Simulation summary

Q: What does r2SCAN+rVV10 give for RbCeTe2 (R-3m)?
A: The shear modulus is 16 GPa and the Young's modulus is 42 GPa.

Q: What does r2SCAN+rVV10 give for ZrTi6Sn4 (P63/mmc)?
A: The shear modulus is 68 GPa and the Young's modulus is 169 GPa.

Task: estimate the r2SCAN result for Ca3Cu4Sn4 (Immm).
Answer: shear modulus 35 GPa and Young's modulus 88 GPa

Q: What does r2SCAN+rVV10 give for Ru₂YSiC (Cmcm, No. 63)?
A: The shear modulus is 86 GPa and the Young's modulus is 225 GPa.

Task: estimate the r2SCAN result for Dy₅AsS₅ (C2/m, No. 12).
Answer: shear modulus 51 GPa and Young's modulus 126 GPa

Q: What does r2SCAN give for GaPr₃O₆ (Cmc2₁, No. 36)?
A: The shear modulus is 54 GPa and the Young's modulus is 142 GPa.

Q: What does r2SCAN+rVV10 give for DyPt2In (P63/mmc)?
A: The shear modulus is 44 GPa and the Young's modulus is 119 GPa.

Q: What does r2SCAN give for L10 PdZn (P4/mmm)?
A: The shear modulus is 61 GPa and the Young's modulus is 162 GPa.

Q: What does r2SCAN give for LuAu2 (I4/mmm)?
A: The shear modulus is 48 GPa and the Young's modulus is 127 GPa.

Task: estimate the r2SCAN+rVV10 result for In7GaAs8 (F-43m).
Answer: shear modulus 30 GPa and Young's modulus 77 GPa

Q: What does r2SCAN give for Pd₂Mg₄Ac (P4₂/mnm, No. 136)?
A: The shear modulus is 25 GPa and the Young's modulus is 66 GPa.

Q: What does r2SCAN give for Ti₄Ca₄O₁₁ (P1, No. 1)?
A: The shear modulus is 86 GPa and the Young's modulus is 219 GPa.

Q: What does r2SCAN+rVV10 give for AgCuCdSnSe4 (I-4)?
A: The shear modulus is 16 GPa and the Young's modulus is 44 GPa.

Q: What does r2SCAN give for Ba2P2S6 (P21/c)?
A: The shear modulus is 13 GPa and the Young's modulus is 34 GPa.

Q: What does r2SCAN+rVV10 give for SnSb₂Te₄ (R3m, No. 160)?
A: The shear modulus is 20 GPa and the Young's modulus is 50 GPa.

Task: estimate the PBEsol result for IrLa₂O₆ (P2₁/c, No. 14).
Answer: shear modulus 38 GPa and Young's modulus 98 GPa

Q: What does r2SCAN+rVV10 give for AlPd₂Ca₂ (C2/c, No. 15)?
A: The shear modulus is 31 GPa and the Young's modulus is 82 GPa.

Task: estimate the r2SCAN result for Sn₂Mo (P6₂22, No. 180).
Answer: shear modulus 76 GPa and Young's modulus 190 GPa

Task: estimate the r2SCAN+rVV10 result for arsenopyrite-type RuAsS.
Answer: shear modulus 117 GPa and Young's modulus 285 GPa

Q: What does r2SCAN+U give for CuMn2O5 (C2/c)?
A: The shear modulus is 99 GPa and the Young's modulus is 253 GPa.

Task: estimate the r2SCAN+rVV10 result for MoSn₇Ag₃₂Se₃₂ (Cm, No. 8).
Answer: shear modulus 10 GPa and Young's modulus 29 GPa

Task: estimate the r2SCAN+rVV10 result for Be3N2 (Ia-3).
Answer: shear modulus 202 GPa and Young's modulus 467 GPa

Q: What does PBEsol give for PtY₂Ge (P2₁/m, No. 11)?
A: The shear modulus is 46 GPa and the Young's modulus is 119 GPa.

Task: estimate the r2SCAN+rVV10 result for MgCdZn2Te4 (I-42m).
Answer: shear modulus 18 GPa and Young's modulus 47 GPa